Calculated properties

According to r2SCAN+rVV10, Bi3Tm5 (Pnma) has a Tm 5d projected DOS at the Fermi level (states/eV per Tm atom) of 0.89, a Bi 6s projected DOS at the Fermi level (states/eV per Bi atom) of 0.007 and a Bi 6p projected DOS at the Fermi level (states/eV per Bi atom) of 0.086. At the DFT-r2SCAN level, La6Pd13Zn4 (Im-3m) shows an intensity reflection coefficient at 450 nm of 43 %, an intensity reflection coefficient at 550 nm of 47 %, an intensity reflection coefficient at 633 nm of 53 % and an intensity reflection coefficient at 650 nm of 54 %. According to DFT-r2SCAN, V3CrRu4 (Pmmm) has a mean Bader charge on vanadium atoms of 1.14 e, a mean Bader charge on chromium atoms of 0.78 e and a mean Bader charge on ruthenium atoms of -1.05 e. According to r2SCAN+rVV10 shifted to the HSE06 gap, KCu2HfBr8 (P-1) has a calculated E_onset − Eg of 0.02 eV, an optical absorption edge at 10 μm⁻¹ (direct transitions only) of 1.00 eV, an absorption coefficient at 589 nm from direct transitions of 2.2 per μm and an ideal PCE at 0.5 μm absorber thickness (direct transitions only) of 27.3 %. At the r2SCAN shifted to the HSE06 gap level, AlMgRbH6 (Imma) shows a refractive index extrapolated to infinite wavelength of 1.80, an ε∞ of 3.24, a RI at 589 nm of 1.85, a birefringence in the long-wavelength limit of 0.015, a refractive-index anisotropy at 589 nm of 0.015 and an Abbe number of 25. At the DFT-r2SCAN level, Cu3Ni (P2/m) shows a D(EF) of 0.47 per eV per atom. At the DFT-r2SCAN level, Zn2Ir5GeB2 (P4/mbm) shows an unscreened plasma frequency of 3.68 eV, a √⟨v_F²⟩ of 7.34 ×10⁵ m/s, a λ × ρ0 of 28.2 ×10⁻¹⁶ Ω m², a lowest free-carrier plasma energy of 2.98 eV, a ħω_p (max) of 4.78 eV and a best-axis ρλ of 17.6 ×10⁻¹⁶ Ω m². According to DFT-r2SCAN, Mo2CrPd8 (C2/m) has a shear modulus of elasticity of 79.1 GPa, a Young's modulus of 209 GPa, a ν of 0.32, a crystallographic density Dx of 11.1 g cm⁻³, a bulk modulus (K) of 192 GPa and a universal anisotropy index A^U of 0.75.